We ran PBE+U on Mn₄BO₇ in P6₃ and found that its energy of formation is -2.13 eV per atom.
When W₅GeSi₉ in Fmm2 is calculated with PET-MAD-S 1.6 (machine-learned potential), the energy of formation is -0.26 eV per atom.
We ran DFT-r2SCAN on GePbCSn in P4̄m2 (remark: doubtful: it includes the strain energy of another functional's geometry) and found that its energy of formation is 0.77 eV per atom.
We ran rSCAN on La2PbSnO6 in R-3 and found that its energy of formation is -2.65 eV per atom.
When InBO₃ in Pmmn is calculated with DFT-PBE, the energy of formation is -1.89 eV per atom.
When PbSrTi₂O₆ in P4/mmm is calculated with PW91 (remark: doubtful: it includes the strain energy of another functional's geometry), the energy of formation is -2.74 eV per atom.
When CdSbInS₄ in I4̄ is calculated with PET-OMAD-S (machine-learned potential), the energy of formation is -0.33 eV per atom.
When Ag₂MnF₅ in C2/c is calculated with PBE+U, the energy of formation is -2.04 eV per atom.
We ran DFT-PBE on Ti₂RuSeS₂ in C2 (remark: doubtful: it includes the strain energy of another functional's geometry) and found that its energy of formation is -0.83 eV per atom.
When SnSi₄Ge₅ in Imm2 is calculated with PET-OMAD-S (machine-learned potential), the energy of formation is 0.03 eV per atom.
We ran PET-MAD-S 1.6 (machine-learned potential) on Ta₂GeSn in P3m1 and found that its energy of formation is 0.55 eV per atom.
When HfWN₂ in P6̄ is calculated with DFT-PBE, the energy of formation is -1.02 eV per atom.
When Sn4S3SeTe4 in P3m1 is calculated with revPBE+D3(BJ) (remark: doubtful: it includes the strain energy of another functional's geometry), the energy of formation is -0.24 eV per atom.
We ran SevenNet-l3i5 (machine-learned potential) on MgHgSe₂ in R3m and found that its energy of formation is -0.70 eV per atom.
When TiMnCuAs in I4₁/amd is calculated with DFT-PBE, the energy of formation is -0.38 eV per atom.
We ran MACE-MPA-0 (machine-learned potential) on Pb₂ZrRuO₆ in R3m and found that its energy of formation is -1.85 eV per atom.